crystal & case & theory & remark & result \\
\hline
a-In–Ga–Zn–O with cation ratio In:Ga:Zn = 4:2:3 & In atom (bonded to 5 O; 3.82 Å from the defect) at an O vacancy holding one H (charge -1; as H on metal; the missing O was bonded to 2 In and 2 Zn; nearest metals Zn at 1.8 Å, Zn at 1.9 Å, In at 2.1 Å, In at 2.5 Å and Zn at 3.6 Å) & LAK on r²SCAN geometries & such values missed their lab check, which had only other elements; a learned potential made the glass; it may ionize in a larger cell; metals trap two of the electrons, and in HSE06 such forms are almost never as stable as charge +1 & ¹¹⁵In quadrupolar coupling constant C_Q 221 MHz \\
amorphous In-Ga-Zn oxide (In:Ga:Zn = 4:1:1) & In atom (bonded to 6 O; 2.95 Å from the defect) at interstitial H (charge +1; as a hydroxyl; nearest metals Ga at 2.4 Å, In at 2.6 Å, In at 2.6 Å, In at 2.9 Å and Ga at 3.2 Å) & LAK on r²SCAN geometries & such values missed their lab check, which had only other elements; a learned potential made the glass; the sign means little, as η is near 1 & ¹¹⁵In quadrupolar coupling constant C_Q -122 MHz \\
a-InGaZnO$_4$ model prepared by cooling at 3 K/ps & In atom (neighbours O at 2.08, 2.12, 2.22 and 2.55 Å; H at 1.73 Å; nearest metal Zn at 3.09 Å; 1.73 Å from the defect) at an O vacancy holding two H (charge 0; as two H on metals; the missing O was bonded to 1 In, 1 Ga and 1 Zn; nearest metals Zn at 2.1 Å, In at 2.1 Å, Zn at 2.7 Å, Ga at 3.0 Å and Ga at 3.1 Å) & HSE06 on r²SCAN geometries & such values missed their lab check, which had only other elements; a learned potential made the glass & ¹¹⁵In quadrupolar coupling constant C_Q 337 MHz; asymmetry parameter η of the electric field gradient tensor 0.60 \\
a-In–Ga–Zn–O with cation ratio In:Ga:Zn = 10:1:1 & In atom (bonded to 5 O at 2.10 to 2.19 Å), pristine, quenched model 1 & LAK on r²SCAN geometries & such values missed their lab check, which had only other elements; a learned potential made the glass & ¹¹⁵In quadrupolar coupling constant C_Q 192 MHz \\
amorphous In-Ga-Zn oxide (In:Ga:Zn = 2:1:1) & In atom (bonded to 5 O; 2.72 Å from the defect) at interstitial H (charge -1; as a hydroxyl; nearest metals Zn at 2.1 Å, Zn at 2.3 Å, Ga at 2.3 Å, In at 2.7 Å and In at 3.0 Å) & HSE06 on r²SCAN geometries & such values missed their lab check, which had only other elements; a learned potential made the glass; it may ionize in a larger cell; metals trap two of the electrons, and in HSE06 such forms are almost never as stable as charge +1; the sign means little, as η is near 1 & ¹¹⁵In quadrupolar coupling constant C_Q -46 MHz \\
In$_2$O$_3$ (amorphous) & In atom (bonded to 5 O; 3.83 Å from the defect) at an O vacancy (charge 0; the missing O was bonded to 3 In; nearest metals In at 1.7 Å, In at 2.0 Å, In at 2.6 Å, In at 3.8 Å and In at 3.8 Å) & r²SCAN & such values missed their lab check, which had only other elements; a learned potential made the glass; it may ionize in a larger cell & ¹¹⁵In quadrupolar coupling constant C_Q 209 MHz; asymmetry parameter η of the electric field gradient tensor 0.67 \\
amorphous In-Zn-O with In:Zn = 5:1 & In atom (bonded to 6 O at 2.15 to 2.25 Å), pristine, quenched model 1 & r²SCAN with semicore states & such values missed their lab check, which had only other elements; a learned potential made the glass; the sign means little, as η is near 1 & ¹¹⁵In quadrupolar coupling constant C_Q 98 MHz \\
a-In–Ga–Zn–O with cation ratio In:Ga:Zn = 3:1:2 & In atom (bonded to 5 O; 3.01 Å from the defect) at interstitial H (charge -1; as a hydroxyl; nearest metals In at 2.6 Å, In at 2.7 Å, In at 3.0 Å, In at 3.0 Å and In at 3.1 Å) & r²SCAN & such values missed their lab check, which had only other elements; a learned potential made the glass; the structure isn't a minimum in HSE06; it may ionize in a larger cell; metals trap two of the electrons, and in HSE06 such forms are almost never as stable as charge +1; includes a lasting rearrangement of the glass & ¹¹⁵In quadrupolar coupling constant C_Q 177 MHz; asymmetry parameter η of the electric field gradient tensor 0.72 \\
amorphous In-Zn-O with In:Zn = 1:1 & In atom (bonded to 6 O; 3.02 Å from the defect) at interstitial H (charge -1; as H on metal; nearest metals In at 1.8 Å, In at 2.0 Å, In at 2.9 Å, In at 2.9 Å and In at 3.0 Å) & r²SCAN & such values missed their lab check, which had only other elements; a learned potential made the glass; usually not the lowest form at this charge & ¹¹⁵In quadrupolar coupling constant C_Q -200 MHz; asymmetry parameter η of the electric field gradient tensor 0.69 \\
amorphous In-Ga-O with In:Ga = 1:1 & In atom (bonded to 6 O at 2.07 to 2.52 Å), pristine, quenched model 2 & r²SCAN with semicore states & such values missed their lab check, which had only other elements; a learned potential made the glass & ¹¹⁵In quadrupolar coupling constant C_Q 167 MHz \\
a-In–Ga–Zn–O with cation ratio In:Ga:Zn = 3:2:1 & In atom (with a share of the trapped electrons; neighbours O at 2.04, 2.21, 2.39 and 2.39 Å; H at 1.89 Å; nearest metal Ga at 2.68 Å; 1.74 Å from the defect) at an O vacancy holding one H (charge -1; as H on metal; the missing O was bonded to 3 In and 1 Ga; nearest metals Ga at 1.6 Å, In at 1.7 Å, In at 2.3 Å, In at 2.5 Å and Ga at 3.7 Å) & LAK on r²SCAN geometries & such values missed their lab check, which had only other elements; a learned potential made the glass; it may ionize in a larger cell; metals trap two of the electrons, and in HSE06 such forms are almost never as stable as charge +1; the sign means little, as η is near 1 & ¹¹⁵In quadrupolar coupling constant C_Q 229 MHz; asymmetry parameter η of the electric field gradient tensor 0.90 \\
amorphous In-Zn-O with In:Zn = 1:3 & In atom (bonded to 6 O; 3.89 Å from the defect) at an O vacancy (charge 0; the missing O was bonded to 2 In and 2 Zn; nearest metals Zn at 1.6 Å, In at 2.0 Å, Zn at 2.2 Å, In at 2.6 Å and Zn at 2.7 Å) & r²SCAN & such values missed their lab check, which had only other elements; a learned potential made the glass; it may ionize in a larger cell & ¹¹⁵In quadrupolar coupling constant C_Q 102 MHz; asymmetry parameter η of the electric field gradient tensor 0.47 \\
amorphous In-Ga oxide (In:Ga = 3:1) & In atom (bonded to 5 O; 2.60 Å from the defect) at interstitial H (charge -1; as a hydroxyl; nearest metals In at 2.4 Å, In at 2.5 Å, In at 2.6 Å, Ga at 2.9 Å and In at 2.9 Å) & HSE06 on r²SCAN geometries & such values missed their lab check, which had only other elements; a learned potential made the glass; it may ionize in a larger cell; metals trap two of the electrons, and in HSE06 such forms are almost never as stable as charge +1 & ¹¹⁵In quadrupolar coupling constant C_Q -193 MHz \\
a-In–Ga–Zn–O with cation ratio In:Ga:Zn = 2:1:2 & In atom (neighbours O at 2.18, 2.28, 2.34, 2.39, 2.40 and 2.46 Å; H at 1.90 Å; nearest metal Ga at 3.04 Å; 1.9 Å from the defect) at interstitial H (charge -1; as H on metal; nearest metals In at 1.9 Å, In at 2.0 Å, Zn at 3.1 Å, Zn at 3.2 Å and In at 3.3 Å) & LAK on r²SCAN geometries & such values missed their lab check, which had only other elements; a learned potential made the glass; the structure isn't a minimum in HSE06; usually not the lowest form at this charge & ¹¹⁵In quadrupolar coupling constant C_Q 156 MHz; asymmetry parameter η of the electric field gradient tensor 0.67 \\
amorphous In-Ga-Zn oxide (In:Ga:Zn = 3:1:1) & In atom (bonded to 5 O; 2.71 Å from the defect) at an O vacancy (charge +2; the missing O was bonded to 3 In; nearest metals In at 2.2 Å, In at 2.2 Å, In at 2.7 Å, In at 3.4 Å and In at 3.6 Å) & r²SCAN & such values missed their lab check, which had only other elements; a learned potential made the glass; includes a lasting rearrangement of the glass & ¹¹⁵In quadrupolar coupling constant C_Q -241 MHz; asymmetry parameter η of the electric field gradient tensor 0.77 \\
amorphous In-Ga-O with In:Ga = 1:2 & In atom (bonded to 6 O at 2.05 to 2.41 Å), pristine, quenched model 1 & HSE06 on r²SCAN geometries & such values missed their lab check, which had only other elements; a learned potential made the glass & ¹¹⁵In quadrupolar coupling constant C_Q -347 MHz \\
amorphous In-Zn-O with In:Zn = 2:1 & In atom (bonded to 4 O at 2.06 to 2.16 Å), pristine, quenched model 1 & r²SCAN with semicore states & such values missed their lab check, which had only other elements; a learned potential made the glass & ¹¹⁵In quadrupolar coupling constant C_Q -372 MHz \\
a-In–Ga–Zn–O with cation ratio In:Ga:Zn = 5:1:6 & In atom (bonded to 6 O; 3.92 Å from the defect) at an O vacancy (charge 0; the missing O was bonded to 1 In and 3 Zn; nearest metals In at 1.5 Å, Zn at 1.5 Å, Zn at 2.4 Å, Zn at 2.9 Å and In at 3.5 Å) & LAK on r²SCAN geometries & such values missed their lab check, which had only other elements; a learned potential made the glass; it may ionize in a larger cell; the sign means little, as η is near 1 & ¹¹⁵In quadrupolar coupling constant C_Q -191 MHz \\
a-In–Ga–Zn–O with cation ratio In:Ga:Zn = 1:1:2 & In atom (bonded to 6 O; 3.77 Å from the defect) at interstitial H (charge -1; as a hydroxyl; nearest metals Zn at 2.4 Å, Zn at 2.5 Å, Zn at 2.6 Å, In at 2.8 Å and Zn at 3.1 Å) & LAK on r²SCAN geometries & such values missed their lab check, which had only other elements; a learned potential made the glass; it may ionize in a larger cell; metals trap two of the electrons, and in HSE06 such forms are almost never as stable as charge +1 & ¹¹⁵In quadrupolar coupling constant C_Q 173 MHz \\
a-In–Ga–Zn–O with cation ratio In:Ga:Zn = 2:3:1 & In atom (bonded to 5 O at 2.05 to 2.28 Å), pristine, quenched model 2 & LAK on r²SCAN geometries & such values missed their lab check, which had only other elements; a learned potential made the glass & ¹¹⁵In quadrupolar coupling constant C_Q -203 MHz \\
amorphous In-Ga-Zn oxide (In:Ga:Zn = 2:2:1) & In atom (bonded to 6 O; to 5 O without the defect; 2.90 Å from the defect) at interstitial H (charge -1; as a hydroxyl; nearest metals Zn at 2.4 Å, Zn at 2.5 Å, In at 2.8 Å, In at 2.9 Å and In at 2.9 Å) & HSE06 on r²SCAN geometries & such values missed their lab check, which had only other elements; a learned potential made the glass; metals trap two of the electrons, and in HSE06 such forms are almost never as stable as charge +1; includes a lasting rearrangement of the glass & ¹¹⁵In quadrupolar coupling constant C_Q -200 MHz \\